Calculations on Al1 As1 In3 P3 (P3m1, trigonal) ((0001)-plane biaxial strain: -2.25%) with PBEsol yield a theoretical lowest direct bandgap of 0.491 eV.

Calculations on Sc2GeO5 (C2/c) with DD-r2SCANH yield a theoretical lowest direct bandgap of 7.538 eV.

Calculations on Mg1 S1 Se1 Zn1 (R3m, rhombohedral) with AM05 yield a theoretical lowest direct bandgap of 2.111 eV.

With B3LYP, we obtain for BaMgAsO4F (C2/c) a theoretical lowest direct bandgap of 6.300 eV.

Calculations on Cd4 Pb2 Se3 Te3 (Cm, monoclinic) with CAM-B3LYP yield a theoretical lowest direct bandgap of 4.067 eV.

With r2SCAN0, we obtain for Al2 La1 Lu1 O6 (R32, rhombohedral) a theoretical lowest direct bandgap of 7.881 eV.

With PBEsol, we obtain for In1 P1 S1 Zn1 (R3m, rhombohedral) a theoretical lowest direct bandgap of 0.701 eV.

Calculations on Hg2 S7 Se1 Zn6 (P3m1, trigonal) with HSE06 yield a theoretical lowest direct bandgap of 1.823 eV and a hole effective mass m_h* harmonically averaged over directions of 0.573 m0.

Calculations on La4 Mg4 N4 O3 S1 (Cm, monoclinic) with PBEsol0 yield a theoretical lowest direct bandgap of 2.544 eV.

With HSE06+D3(BJ), we obtain for C1 S14 (R-3m, rhombohedral) a theoretical lowest direct bandgap of 3.514 eV and a hole effective mass m_h* harmonically averaged over directions of 2.251 m0.

Calculations on Ba3 O5 Sn1 (P-43m, cubic) (using the Ba3GeO5 cell parameters) with LDA yield a theoretical lowest direct bandgap of 1.212 eV.

With vdW-DF3-opt2, we obtain for Br1 Cd2 Cl3 O4 Pb4 (P1, triclinic) ((010)-plane biaxial strain: +0.75%) a theoretical lowest direct bandgap of 2.434 eV.